First-principles data

PBE predicts that MgZn2O3 [P3m1] (P3m1 order with 33% unlike pairs) has a ρ of 4.560 g/cc, an avg. NN distance rNN of 1.997 Å, a cell parameter a of 3.295 Å and a lattice parameter c of 15.73 Å. Experiment gives LaMnO3 (Pnma) a density of 6600 kg/m³ (298 K, from lattice constants). PBE gives cubic perovskite LaMnO₃ a ρ of 6.767 g/cc, an avg. NN distance rNN of 2.112 Å, a cell parameter a of 3.901 Å and a mean distance between the manganese site and the 6 closest atoms of 1.950 Å. PBEsol gives luzonite-type In₃GaAs₄ [P4̄3m, #215] a ρ of 5.527 g/cc, an avg. NN distance rNN of 2.540 Å, a cell parameter a of 5.986 Å and a mean distance between the arsenic site and the 4 closest atoms of 2.593 Å. In experiments on Li (Fm-3m), the density is 0.5445 g/cm³ (ccp, 78 K) and a = 4.379 Å (fcc, 79 K). PBE gives Li [Fm3̄m, #225] a ρ of 0.569 g/cc, an avg. NN distance rNN of 3.060 Å, a cell parameter a of 4.327 Å and a mean distance between the lithium site and the 12 closest atoms of 3.060 Å. PBE+D3(BJ) predicts that Sn₂S₃Te [P3m1, #156] has a ρ of 5.421 g/cc, an avg. NN distance rNN of 2.723 Å, a cell parameter a of 3.564 Å, a lattice parameter c of 12.84 Å and a mean distance between the tin site and the 6 closest atoms of 2.797 Å. Experiment gives Tc2Al (I4/mmm) a density of 8.895 g/cm³ (X-ray) and a = 2.977, c = 9.476 Å (MoSi2 type). PBEsol gives Tc₂Al [I4/mmm, #139] a ρ of 8.966 g/cc, an avg. NN distance rNN of 2.600 Å, a cell parameter a of 2.952 Å, a lattice parameter c of 9.470 Å and a mean distance between the technetium site and the 14 closest atoms of 2.787 Å. In the lab, CoFe2O4 (Fd-3m) shows a density of 5.29 g/cm³ (spinel, X-ray density) and a = 8.38 Å (spinel, 298 K). r2SCAN gives cubic spinel CoFe₂O₄ a ρ of 5.167 g/cc, an avg. NN distance rNN of 1.986 Å, a cell parameter a of 8.450 Å and a mean distance between the iron site and the 6 closest atoms of 2.036 Å. PBEsol predicts that ZrMoN₂ [P6̄m2, #187] has a ρ of 7.122 g/cc, an avg. NN distance rNN of 2.093 Å, a cell parameter a of 3.625 Å, a lattice parameter c of 4.409 Å and a mean distance between the zirconium site and the 5 closest atoms of 2.138 Å.